Simulation summary

AgAl in P6₃/mmc, #194 / DFT-PBEsol / lattice constant a 2.917 Å / lattice constant c 8.807 Å / density 6.901 g/cm³ / mean distance to the nearest neighbour 2.772 Å
Sn2GeSi in P-4m2, +1% uniaxial strain along [001] / DFT-r2SCAN / lattice constant a 4.281 Å / lattice constant c 6.121 Å / density 5.005 g/cm³ / mean distance to the nearest neighbour 2.624 Å / shortest distance from Ge to its first shell of neighbours 2.647 Å / longest distance from Ge to its first shell of neighbours 2.647 Å